Simulation summary

Calculations on aqueous [Si(C3H3O4)(OH)3] (tetrahedral, singlet, ligand bound by 1 carboxyl O, protonated at carboxyl O; ligand, in any protonation state: malonate) with ωB97M-V/SMD//B3LYP-D4 with no outer waters yield a Wiberg bond index (WBI) for Si–O(carboxyl) of 0.60 and a Wiberg index W_Si–OH of 0.78. With r2SCAN+rVV10, we obtain for polar orthorhombic (Pca21) Hf0.5Zr0.5O2 with Gd on 6.25% of the cation sites and compensating vacancies on 1.56% of the O sites ((001) film, in-plane biaxial strain +1%, a single quasi-random Hf15Zr15Gd2O63 configuration) a unit-cell volume per cation site of 34.41 Å^3, an avg. polar displacement of anions vs. ideal fluorite lattice sites of 0.265 Å and an in-plane film stress, averaged over the two in-plane directions (tensile > 0) of 4.2 GPa. Calculations on an In atom (bonded to 5 O; 3.85 Å from the defect) at interstitial H (charge -1; as a hydroxyl; nearest metals Zn at 2.1 Å, In at 2.4 Å, Zn at 2.5 Å, Zn at 2.6 Å and Zn at 2.9 Å) in amorphous In-Ga-Zn oxide (In:Ga:Zn = 5:1:6) with LAK on r2SCAN geometries (remark: such values missed their lab check, which had only other elements; a learned potential made the glass; the structure isn't a minimum in HSE06; it may ionize in a larger cell; metals trap two of the electrons, and in HSE06 such forms are almost never as stable as charge +1; includes a lasting rearrangement of the glass) yield a C_Q (e²qQ/h) of ¹¹⁵In of 106 MHz. Calculations on H diffusing interstitially in Si (silicon) (path: the lowest for long-range travel, charge +1) with r²SCAN (remark: this method missed its lab check) yield a migration volume (positive if pressure raises the barrier) of -5.2 Å^3, a lowest slope of migration energy vs. tensile biaxial strain in the (001) plane among hop orientations of 32 meV/%, a strain derivative of the migration barrier for biaxial strain in the (001) plane (tensile positive), maximum over orientations of 44 meV/%, a lowest (signed) strain coefficient of the migration energy among orientations, under uniaxial tension along [110] of 3 meV/% and a maximum strain derivative of the migration barrier over orientations, uniaxial stress along [110] (tensile strain positive) of 27 meV/%.